Computed values

compound	symmetry	case	theory	oxygen-17 hyperfine interaction tensor eigenvalue closest to zero [MHz]	¹⁷O A-tensor eigenvalue of intermediate magnitude [MHz]	oxygen-17 hyperfine interaction tensor eigenvalue farthest from zero [MHz]	A_iso^core(¹⁷O) [MHz]
monoclinic HfO2	P21/c	Ba on Hf's site next to Ti on Hf's site, charge -3, spin 1/2, about C1 symmetry, nucleus: O with 3 Hf at 2.00 to 2.18 Å, 2.96 Å from the atom with the most spin	DFT-HSE06	-3.58	-3.79	-7.30	0.58